formula  system  theory  remark  result
β-Si3N4(0001) with 6.0 NH2 and 6.0 NH per nm²  surface N atom (bonded to H and Si, and to B of the adsorbate; donating an H bond to N; level with the adsorbate-free surface's top heavy atom) beside the adsorbed product of the step N-H* + BCl3 → N-BCl2* + HCl, coverage 0.67 per nm²  r2SCAN ΔSCF on r2SCAN+rVV10 geometries  its lab check passed, but had no case like this; the product may have lower forms  N 1s core-level binding energy (CLBE, from the surface's pre-adsorption vacuum level, aligned to one measured peak) 401.97 eV; N 1s chemical shift referenced to the substrate's own N 1s line 1.55 eV; N 1s BE shift from the substrate line (initial-state part only) 1.07 eV; ΔBE_final(N 1s) vs. substrate peak 0.48 eV
am-SiO$_2$ with a surface OH concentration of 4.1 per nm²  N atom (in C6H16NSi; bonded to 2 C and Si; accepting an H bond from O) of the adsorbed product of the step O-H* + SiMe3(NEt2) → O-SiMe2(NEt2)* + CH4, adsorption density 0.69 nm⁻²  PBEsol ΔSCF on r2SCAN+rVV10 geometries  its lab check passed, but had no case like this; one small patch, and a learned potential made the glass; the surface is metastable, as it has a lower form; the product may have lower forms  N 1s core-level binding energy (CLBE, from the surface's pre-adsorption vacuum level, aligned to one measured peak) 404.22 eV